Simulation summary

## thermal ALD of Ir on Ir(111) using sequential pulses of CpIr(cod), NH$_{3}$ and H$_{2}$, doses: 10 Pa for 2 s then 100 Pa for 10 s then 100 Pa for 10 s, with 5 s purges, cod: 1,5-cyclooctadiene
a mean-field microkinetic model on optB88-vdW//rev-vdW-DF2 (worse than guessing on published processes) results
remark: this model missed its lab check; the model has no sink for the precursor's carbon, so any that stays limits growth; self-limited growth, with solid C favoured
net Ir growth per cycle (300 °C): 0.34 atoms/nm²
net Ir growth per cycle (400 °C): 1.3 atoms/nm²

## thermal ALD of IrSi on Si-terminated IrSi(011) (axes b < a < c) from Ir(C2H4)2Cp, then SiCl4, then H2, doses: 10 Pa for 2 s then 100 Pa for 10 s then 100 Pa for 10 s, with 5 s purges
a mean-field microkinetic model on RPBE//rev-vdW-DF2 (worse than guessing on published processes) results
remark: this model missed its lab check; growth from the precursor alone may be false; the model has no sink for the precursor's carbon, so any that stays limits growth; no growth of IrSi; that may be false, as this functional puts deposition too far uphill
net Ir growth per cycle (400 °C): 0.00 atoms/nm²
net Si growth per cycle (400 °C): 0.00 atoms/nm²